Computed values

* Lu2S2Te [Immm]: r2SCAN calculated density 6.387 g/cm3, mean NN distance 2.731 Å, cell parameter a 4.080 Å, unit cell dimension b 5.254 Å, lattice parameter c 13.14 Å, average of the 6 shortest interatomic distances from the Lu site 2.780 Å
* YAgTe₂ [P3m1, #156]: PBEsol calculated density 6.181 g/cm3, mean NN distance 2.809 Å, cell parameter a 4.437 Å, lattice parameter c 7.122 Å, mean first-shell distance at the Te site 2.942 Å [experiment: density = 6.6 g/cm³ (trigonal, CuScS2 type, X-ray), a = 4.323, c = 7.03 Å (trigonal, CuScS2 type)]
* ordered Hf₀.₅Zr₀.₅S₂ [P2/m, #10]: r²SCAN+D3(BJ) calculated density 4.830 g/cm3, mean NN distance 2.544 Å, cell parameter a 6.325 Å, unit cell dimension b 3.653 Å, lattice parameter c 12.03 Å, angle β between the conventional lattice vectors a and c 100.1 °
* Hf₂ZrNbN₄ [P6̄m2, #187]: r2SCAN calculated density 10.81 g/cm3, mean NN distance 2.238 Å, cell parameter a 3.106 Å, lattice parameter c 10.98 Å, average of the 6 shortest interatomic distances from the Nb site 2.231 Å
* ordered YFe₂Si₁.₅Ge₀.₅ [Amm2, #38]: PBEsol calculated density 6.301 g/cm3, mean NN distance 2.402 Å, cell parameter a 5.556 Å, unit cell dimension b 5.555 Å, lattice parameter c 9.531 Å, mean separation ⟨d⟩ between germanium and its 5 closest neighbors 2.357 Å
* MgTe [P-3m1]: r²SCAN+D3(BJ) calculated density 3.850 g/cm3, mean NN distance 2.777 Å, cell parameter a 4.641 Å, lattice parameter c 7.026 Å, average of the 7 shortest interatomic distances from the Mg site 3.077 Å [experiment: MgTe (wurtzite, P63mc): density = 3.85 g/cm³]
* LaPtN [P4₂/mmc, #131]: r2SCAN calculated density 10.47 g/cm3, mean NN distance 2.199 Å, cell parameter a 3.942 Å, lattice parameter c 7.104 Å, average of the 2 shortest interatomic distances from the Pt site 1.971 Å
* Ca₃MgPAsI₂ [Pm, #6]: PBEsol calculated density 3.700 g/cm3, mean NN distance 2.854 Å, cell parameter a 7.311 Å, unit cell dimension b 4.225 Å, lattice parameter c 7.689 Å, angle β between the conventional lattice vectors a and c 107.7 °
* Y₄Zr₂CN₅ [C2/m, #12]: r2SCAN calculated density 6.162 g/cm3, mean NN distance 2.347 Å, cell parameter a 17.80 Å, unit cell dimension b 3.390 Å, lattice parameter c 5.866 Å, angle β between the conventional lattice vectors a and c 109.2 °
* HgPb₃Se₃Te [R3m, #160], pressure: 8 GPa: r2SCAN calculated density 10.02 g/cm3, mean NN distance 2.814 Å, shortest Pb–neighbor distance in the first coordination shell 2.997 Å, largest Pb–ligand distance in the first coordination shell 3.210 Å, relative change in volume ΔV/V0 -24.06 %
* Zr₃NiPdCuAl₃ [P6̄, #174]: r2SCAN calculated density 6.456 g/cm3, mean NN distance 2.599 Å, cell parameter a 6.654 Å, lattice parameter c 3.912 Å, average of the 9 shortest interatomic distances from the Pd site 2.757 Å
* LaPt4Ag [F-43m]: r2SCAN calculated density 15.31 g/cm3, mean NN distance 2.846 Å, cell parameter a 7.638 Å, average of the 16 shortest interatomic distances from the La site 3.203 Å
* Ti₂Rh [I4/mmm, #139]: r2SCAN calculated density 7.232 g/cm3, mean NN distance 2.676 Å, cell parameter a 3.049 Å, lattice parameter c 9.810 Å, average of the 12 shortest interatomic distances from the Rh site 2.801 Å [experiment: a = 3.06, c = 9.81 Å (MoSi2 type, alloy with 30 at.% Rh); Ti2Rh (phase not stated): density = 6.76 g/cm³]
* Mg₂SnS₃ [P3̄m1, #164]: PBEsol calculated density 3.716 g/cm3, mean NN distance 2.657 Å, cell parameter a 3.785 Å, lattice parameter c 9.490 Å, average of the 6 shortest interatomic distances from the Mg site 2.622 Å
* Nb₄NiRu [P2/m, #10]: r2SCAN calculated density 9.055 g/cm3, mean NN distance 2.713 Å, mean separation ⟨d⟩ between ruthenium and its 8 closest neighbors 2.731 Å, mean separation ⟨d⟩ between nickel and its 8 closest neighbors 2.731 Å
* V₂Pt [Fmmm, #69]: PBEsol calculated density 11.98 g/cm3, mean NN distance 2.647 Å, cell parameter a 3.716 Å, unit cell dimension b 3.770 Å, lattice parameter c 11.75 Å, average of the 12 shortest interatomic distances from the Pt site 2.687 Å